crystal; space group; functional; formation energy from the elements [eV atom⁻¹]
La11Pt4In9; Cmmm, no. 65; r2SCAN; -0.90